DFT results

crystal & symmetry & theory & E$_{form}$ [eV atom⁻¹] \\
\hline
MgZn$_{3}$Se$_{3}$Te & Imm2 & HSE06 & -0.9 \\
Ca$_{2}$Mo$_{2}$NO$_{5}$ & P4/mmm & r2SCAN & -2.3 \\